a-InGaZnO4 at a low density of 4.75 g/cm³, O atom (bonded to 1 In, 1 Ga and 1 Zn at 1.87 to 2.09 Å), non-defective cell, melt-quench realization 2 by r2SCAN (remark: such values missed their lab check; a learned potential made the glass) → ¹⁷O C_Q 5.13 MHz, EFG asymmetry parameter η 0.09